Computed values

crystal & space group & system & theory & IP [eV] & experiment \\
\hline
(0001) La11Mn3C18 surface & R-3 & top layer La, then La9Mn3C18, from the bulk band edges & DFT-HSE06 & 3.32 & - \\
gallium vanadate (GaVO4) & I-4 & (112)-oriented surface, top layer O, then 2 O, from the bulk band edges & DFT-r2SCAN & 8.98 & - \\
(116) In2AlSb3 surface & I-4m2 & top layer In2AlSb3, then In2AlSb3, from the bulk band edges & DFT-HSE06 & 4.91 & - \\
ScAlO3 perovskite & Pnma & (001) surface, ending in O over 2 O and Sc, from the bulk band edges & DFT-r2SCAN & 6.68 & - \\
(01-15) BaCo2(PO4)2 surface & R-3 & top layer O, then O, from the bulk band edges & r2SCAN+U & 6.92 & - \\
(20-1) N-niobium pentoxide surface & C2/m & top layer O (out of NbO), then Nb (out of NbO2), 2 O (out of NbO2), Nb (out of NbO) and 2 O, from the bulk band edges & DFT-r2SCAN & 6.31 & Nb2O5 (phase not stated): ionisation energy 7.79 eV \\
(101) MnTi2O4 surface & I4_1/a & top layer half a plane of Ti, then Mn, from the bulk band edges & r2SCAN+U & 3.89 & - \\
(001) Cu2BeSiS4 surface & I-42m & top layer half a plane of Cu, then 2 S, from the bulk band edges & DFT-HSE06 & 5.00 & - \\
(010) CaZn3F8 surface & Cm & top layer CaZn3F8, then CaZn3F8, from the bulk band edges & DFT-HSE06 & 8.85 & - \\
BaVO2(PO4) & P2_1/c & (001)-oriented surface, top layer O, then BaV, from the bulk band edges & DFT-r2SCAN & 7.39 & - \\
(01-13) β-nickel hydroxide surface & - & top layer 0.5 H (out of NiH2), then half a plane of O, Ni0.5H0.5 (out of NiH2), half a plane of O, half a plane of O, Ni0.5H1.5 (out of NiH2), half a plane of O, O, NiH1.5 (out of NiH2) and O, from the bulk band edges & DFT-HSE06 & 5.04 & - \\
(010) monoclinic copper niobate surface & - & top layer half a plane of Cu, then O, O, Nb, O, O, Nb, O, O, Cu and O, from the bulk band edges & DFT-r2SCAN & 6.46 & - \\
barium yttrium tantalate (Ba2YTaO6) & Fm-3m & (111)-oriented surface, top layer half a plane of Y, then BaO3, from the bulk band edges & DFT-r2SCAN & 3.13 & - \\
(100) elpasolite Cs2KFeF6 surface & - & top layer KFeF4, then F, from the bulk band edges & r2SCAN+U & 7.02 & - \\
(111) C12H8Hg2I4N6 surface & P-1 & top layer I (out of C2N2I), then I, Hg, 2 H, H, C2N2 (out of C2N2I) and CN, from the bulk band edges & DFT-HSE06 & 7.06 & - \\
Cu2InAlS4 & I-4 & (101) surface, ending in Cu over S and Cu, from the bulk band edges & DFT-r2SCAN & 5.37 & - \\
(110) scheelite-type barium molybdate surface & I4_1/a & top layer O, then O, from the bulk band edges & DFT-r2SCAN & 7.45 & - \\
(0001) La2TeS2 surface & P-3m1 & top layer S, then La, from the bulk band edges & DFT-HSE06 & 6.09 & - \\
(101) BaLaCuS3 surface & Pnma & top layer S, then S, from the bulk band edges & DFT-HSE06 & 5.90 & - \\
paracostibite (cobalt antimony sulfide) & - & (100)-oriented surface, top layer SbS, then Co, from the bulk band edges & DFT-HSE06 & 5.32 & - \\
tellurium dioxide (TeO2) & C2 & (001)-oriented surface, top layer half a plane of O, then O and Te, from the bulk band edges & DFT-r2SCAN & 5.82 & - \\
barium trisulfide (BaS3) & P2_12_12 & (111)-oriented surface, top layer S, then BaS, from the bulk band edges & r2SCAN+rVV10 & 4.64 & - \\
(011) Sn(SCN)F surface & Pnma & top layer Sn, then NF, from the bulk band edges & DFT-HSE06 & 5.79 & - \\
C13H9MnNO5 & Imma & (110) surface, ending in H (out of C2H3) over O, H, C (out of 3 C), 2 C (out of C2H3) and C, from the bulk band edges & r2SCAN+rVV10 & 4.98 & - \\